DFT-r2SCAN gives tetragonal Co2 Pd1 in I4/mmm an ε″ (interband, 3 eV) of 12 and an ε″ (interband, 5 eV) of 5.0.
DFT-r2SCAN gives hexagonal Gd1 Ni5 in P6/mmm an ε″ (interband, 3 eV) of 12 and an ε″ (interband, 5 eV) of 7.2.
DFT-r2SCAN predicts that Ca4RhPd3 in P4/mmm has an ε″ (interband, 3 eV) of 4.8 and an ε″ (interband, 5 eV) of 3.1.
DFT-r2SCAN gives tetragonal Hf1 Mo5 V4 in P4/mmm an ε″ (interband, 3 eV) of 22 and an ε″ (interband, 5 eV) of 13.